Simulation summary

compound & functional & remark & radius of the largest interstitial hole, to the nearest nucleus [Å] \\
\hline
(40-43) twin boundary in TaN with the WC structure & r²SCAN & a lower structure may exist & 2.15 \\